With PBEsol ΔSCF on r2SCAN+rVV10 geometries, we obtain for a surface Zr atom (bonded to 6 O, and to N of the adsorbate; 1.4 Å below the adsorbate-free surface's top heavy atom; one of 2 alike) beside intact adsorbed Ti(NMe2)4 on OH-terminated m-ZrO2(-111) (4.5 bridging OH nm⁻²) (adsorbate coverage of 0.75 per nm²) (remark: its lab check passed, but had no case like this; its calibration, in a metal, may not carry over; a bond of the surface opens; less sure for a transition metal in a compound) a Zr 3d5/2 binding energy (referenced to the vacuum level of the adsorbate-free surface, calibrated to one measured line) of 185.51 eV.